At the r2SCAN meta-GGA level, a (001)-oriented RbKCO3 surface in P21/c shows a surface energy of 0.32 J m-2.
According to r2SCAN meta-GGA, a (10-17)-oriented CaAl2As2 surface in R-3m has a surface energy of 0.78 J m-2.
At the r2SCAN+rVV10 level, the (012) surface of AgIn2I3 in Pnma (remark: perhaps lowered by a distortion) shows a surface energy of 0.24 J m-2.
At the r2SCAN meta-GGA level, the (100) surface of AgSe2 in Pa-3 shows a surface energy of 0.25 J m-2.
According to r2SCAN meta-GGA, a (010)-oriented Ag2CdSiTe3Se surface in Cm (remark: perhaps lowered by a distortion) has a surface energy of 0.37 J m-2.
At the r2SCAN+rVV10 level, the (11-2) surface of moganite (SiO2) in C2/c shows a surface energy of 1.91 J m-2. When SiO2 (phase not stated) is measured, the mean surface energy is 0.307 J/m² (silica).
According to r2SCAN meta-GGA, the (23-51) surface of V3AsTe3 in P63/m has a surface energy of 0.69 J m-2.
At the r2SCAN meta-GGA level, a (10-14)-oriented Cu4TiTe4 surface in R3m shows a surface energy of 0.50 J m-2.